Calculated properties

ZnCo₂Zr₂ (#127) was studied in r²SCAN, where its max. atomic moment equals 1.18 Bohr magnetons, its saturation magnetic polarisation J_s equals 0.00 T, its abs((N_↑ − N_↓)/(N_↑ + N_↓)) at E_F equals 0.00 % and its FM stabilisation energy against the most favourable competing order equals -11 meV per magnetic atom.
PbMg24Ni7O32 (Pm-3m) was studied in r²SCAN+U, where its max. atomic moment equals 1.65 Bohr magnetons, its saturation magnetic polarisation J_s equals 0.04 T and its FM stabilisation energy against the most favourable competing order equals -117 meV per magnetic atom.
iron diselenide (#1) was studied in r²SCAN, where its max. atomic moment equals 3.44 Bohr magnetons, its saturation magnetic polarisation J_s equals 0.15 T and its abs((N_↑ − N_↓)/(N_↑ + N_↓)) at E_F equals 15 %.
Ag26CrF27 (Fm-3m) was studied in r²SCAN (remark: the magnetic order is undecided), where its max. atomic moment equals 2.41 Bohr magnetons, its saturation magnetic polarisation J_s equals 0.04 T and its abs((N_↑ − N_↓)/(N_↑ + N_↓)) at E_F equals 1 %.
Within r²SCAN, Sn₂PdCs₆ (#166) is found to have a max. atomic moment of 0.27 Bohr magnetons, a saturation magnetic polarisation J_s of 0.00 T, an abs((N_↑ − N_↓)/(N_↑ + N_↓)) at E_F of 0.00 % and a FM stabilisation energy against the most favourable competing order of -55.8 meV per magnetic atom.
Within r²SCAN+U, Ti₈RhGa₇F₄₈ (#2) (remark: the magnetic order is undecided) is found to have a max. atomic moment of 0.73 Bohr magnetons, a saturation magnetic polarisation J_s of 0.12 T and a FM stabilisation energy against the most favourable competing order of 0.0 meV per magnetic atom.
Ti₈GaPb₇O₂₄ (#99) was studied in r²SCAN, where its max. atomic moment equals 0.16 Bohr magnetons, its saturation magnetic polarisation J_s equals 0.00 T and its FM stabilisation energy against the most favourable competing order equals -2 meV per magnetic atom.
Within HSE, Sn₂Ni₅Li₅O₁₂ (#5) is found to have a max. atomic moment of 1.69 Bohr magnetons, a saturation magnetic polarisation J_s of 0.00 T and a FM stabilisation energy against the most favourable competing order of -24 meV per magnetic atom.
Sr₄CaMg₄Co₃P₈O₃₂ (#1) was studied in r²SCAN+U (remark: the magnetic order is undecided), where its max. atomic moment equals 2.62 Bohr magnetons, its saturation magnetic polarisation J_s equals 0.06 T and its FM stabilisation energy against the most favourable competing order equals -1 meV per magnetic atom.
Fe₃Mn₇ (#4) was studied in r²SCAN (remark: the magnetic order is undecided), where its max. atomic moment equals 3.82 Bohr magnetons, its saturation magnetic polarisation J_s equals 0.91 T and its abs((N_↑ − N_↓)/(N_↑ + N_↓)) at E_F equals 17 %.
Within r²SCAN, Y2AlGe (Amm2) is found to have a max. atomic moment of 0.11 Bohr magnetons, a saturation magnetic polarisation J_s of 0.00 T, an abs((N_↑ − N_↓)/(N_↑ + N_↓)) at E_F of 0.00 % and a FM stabilisation energy against the most favourable competing order of -11 meV per magnetic atom.
Within HSE, Magnéli phase V₅O₉ (remark: the magnetic order is undecided) is found to have a max. atomic moment of 1.52 Bohr magnetons, a saturation magnetic polarisation J_s of 0.58 T and a FM stabilisation energy against the most favourable competing order of 0.0 meV per magnetic atom.
GaCo₆Mn₅ (#65) was studied in r²SCAN, where its max. atomic moment equals 3.02 Bohr magnetons, its saturation magnetic polarisation J_s equals 1.70 T, its abs((N_↑ − N_↓)/(N_↑ + N_↓)) at E_F equals 84 % and its FM stabilisation energy against the most favourable competing order equals 32 meV per magnetic atom.
Within r²SCAN, CrTe₈Se₇O₃₂ (#1) (remark: the magnetic order is undecided) is found to have a max. atomic moment of 1.46 Bohr magnetons, a saturation magnetic polarisation J_s of 0.03 T and a FM stabilisation energy against the most favourable competing order of 0.0 meV per magnetic atom.
Within r²SCAN, RuMnP (#189) is found to have a max. atomic moment of 3.75 Bohr magnetons, an abs((N_↑ − N_↓)/(N_↑ + N_↓)) at E_F of 62 % and a FM stabilisation energy against the most favourable competing order of 10 meV per magnetic atom.
Within r²SCAN, Al₁₆MnSr₇Si₁₆O₆₄ (#147) (remark: the magnetic order is undecided) is found to have a max. atomic moment of 4.53 Bohr magnetons and a saturation magnetic polarisation J_s of 0.04 T.